Relaxed structures from a DFT study of Al on Zn's site next to a vacancy of In in InGaZnO4 (P2/m)

They can include metastable forms and reference structures, such as a clean host or a free molecule. Learned potentials proposed many of the starting structures, and made any amorphous part.

A periodic cell (AlGa24In23O96Zn23, charge -2), relaxed in HSE06:
167
Lattice="-6.6269 -7.6318 8.5523 -6.6422 7.5823 -8.6074 -3.3892 -9.5682 -8.6349" pbc="T T T"
O -9.962 -1.947 -14.998
Ga -8.365 -2.917 -14.677
O -13.326 -5.801 -12.828
O -6.726 -5.779 -12.791
O -8.375 -2.911 -12.771
O -10.003 -0.089 -12.78
O -10.005 -5.777 -12.703
O -11.637 -2.915 -12.663
O -8.307 2.796 -12.704
In -11.675 -4.854 -11.687
In -8.352 -4.857 -11.675
In -8.331 0.929 -11.655
In -10.008 -1.971 -11.613
In -6.687 -1.953 -11.641
O -11.697 -6.779 -10.705
O -6.722 -3.88 -10.671
O -8.357 -1.001 -10.662
O -8.363 -6.729 -10.559
O -10.002 -3.896 -10.563
Zn -11.669 -6.757 -8.721
Zn -5.04 -6.723 -8.666
Zn -6.69 -3.868 -8.681
Zn -8.336 -0.996 -8.665
Ga -6.712 -9.571 -8.617
Ga -8.37 -6.74 -8.636
Ga -10.02 -3.887 -8.614
Ga -5.037 -1 -8.581
Ga -6.678 1.863 -8.616
Ga -8.302 4.715 -8.61
O -10.048 -2.008 -8.468
O -13.399 -7.744 -8.439
O -8.409 -4.86 -8.403
O -9.962 -7.672 -8.312
O -6.757 -7.674 -8.321
O -11.607 -4.826 -8.348
O -4.988 -4.79 -8.304
O -6.639 -1.933 -8.324
O -8.281 0.951 -8.306
O -6.685 3.731 -8.306
O -13.413 -9.647 -6.516
O -6.712 -9.618 -6.473
O -15.06 -6.8 -6.534
O -10.057 -3.881 -6.47
O -3.398 -3.874 -6.489
O -11.665 -1.019 -6.541
O -5.065 -1.006 -6.489
O -11.615 -6.702 -6.372
O -8.412 -6.738 -6.424
O -4.932 -6.677 -6.363
O -13.262 -3.865 -6.447
O -8.267 -0.965 -6.363
O -6.702 1.827 -6.418
O -8.343 4.735 -6.442
O -9.965 -9.549 -6.34
O -6.611 -3.815 -6.347
O -9.9 1.894 -6.33
O -4.914 4.798 -6.315
Ga -8.341 -10.529 -6.168
Zn -11.68 -10.55 -6.096
Zn -13.333 -7.695 -6.108
Ga -10 -7.669 -6.148
Zn -6.688 -7.657 -6.084
Ga -3.36 -7.659 -6.073
Ga -11.654 -4.813 -6.145
Zn -8.34 -4.799 -6.064
Ga -4.99 -4.78 -6.119
Ga -6.644 -1.932 -6.111
Ga -8.298 0.917 -6.129
Zn -6.641 3.772 -6.061
Zn -5.027 -10.513 -6.022
Zn -9.995 -1.946 -6.037
Zn -3.325 -1.915 -6.003
Zn -4.989 0.917 -6.038
O -13.059 -2.064 -4.31
O -8.341 -10.518 -4.218
O -10.014 -7.671 -4.207
O -11.653 -4.826 -4.222
O -5.033 -4.826 -4.203
O -6.692 -1.941 -4.195
O -8.309 0.907 -4.191
O -9.989 -13.387 -4.089
O -11.657 -10.53 -4.108
O -13.304 -7.681 -4.125
O -6.655 -7.651 -4.094
O -8.316 -4.781 -4.082
O -3.543 -2.04 -4.135
O -9.95 -1.929 -4.072
O -11.598 0.911 -4.104
O -4.967 0.943 -4.072
In -11.675 -12.474 -3.114
In -8.355 -12.444 -3.104
In -10.006 -9.579 -3.095
In -6.688 -9.563 -3.07
In -11.662 -6.702 -3.096
In -8.336 -6.7 -3.084
In -5.02 -6.682 -3.062
In -13.354 -3.771 -3.111
In -10.003 -3.843 -3.085
In -6.651 -3.831 -3.084
In -11.703 -1.007 -3.088
In -8.309 -0.997 -3.068
In -9.968 1.844 -3.081
In -6.619 1.854 -3.066
In -3.305 -3.76 -3.042
In -4.912 -0.984 -3.025
In -3.266 1.783 -3.036
O -11.699 -14.358 -2.076
O -6.71 -11.493 -2.091
O -8.361 -8.623 -2.094
O -10.009 -5.764 -2.088
O -3.377 -5.74 -2.082
O -11.651 -2.925 -2.056
O -6.671 -0.059 -2.062
O -8.343 -14.338 -1.99
O -10.007 -11.479 -1.989
O -11.656 -8.62 -1.988
O -5.022 -8.594 -1.958
O -13.292 -5.764 -1.994
O -6.675 -5.743 -1.964
O -8.319 -2.9 -1.952
O -5.052 -2.921 -2.015
O -9.948 -0.05 -1.949
O -1.688 -3.109 -1.828
O -3.539 0.088 -1.807
Ga -8.379 -14.377 -0.068
Zn -6.687 -11.483 -0.091
Zn -8.328 -8.606 -0.083
Zn -9.98 -5.747 -0.091
Zn -3.335 -5.694 -0.104
Zn -11.63 -2.897 -0.095
Zn -5.004 -2.884 -0.061
Zn -6.623 -0.041 -0.093
Ga -10.017 -11.487 -0.037
Ga -5.022 -8.599 -0.002
Ga -6.672 -5.75 -0.01
Ga -8.321 -2.9 -0.022
Ga -9.995 -0.052 -0.032
O -8.419 -12.499 0.133
O -10.048 -9.604 0.132
O -11.704 -6.744 0.136
O -5.042 -6.706 0.141
O -9.965 -15.416 0.209
O -6.619 -9.537 0.246
O -6.723 -3.864 0.199
O -8.376 -1.018 0.208
O -11.693 -0.898 0.248
O -1.554 -0.897 0.183
O -8.273 -6.667 0.252
O -9.925 -3.794 0.29
O -3.289 -3.768 0.382
O -4.93 -0.959 0.394
O -6.666 -5.77 2.084
O -8.235 -8.559 2.206
O -9.919 -5.712 2.18
O -8.339 -2.919 2.17
O -4.93 -2.848 2.319
Zn -8.333 -12.424 2.494
Ga -6.627 -9.541 2.465
Ga -8.28 -6.677 2.481
Zn -4.976 -6.678 2.532
Ga -9.936 -3.843 2.467
Ga -3.3 -3.8 2.462
Zn -6.641 -3.855 2.569
O -8.269 -6.452 4.316
In -6.672 -5.802 5.525
O -6.43 -7.525 6.715
Al -6.604 -7.622 8.453
